According to HSE06 hybrid DFT, Be1 S3 Te1 Zn3 in R3m, No. 160 (ordered Cm structure with 50% unlike-atom pairs) has a calculated energy gap of 2.5 eV.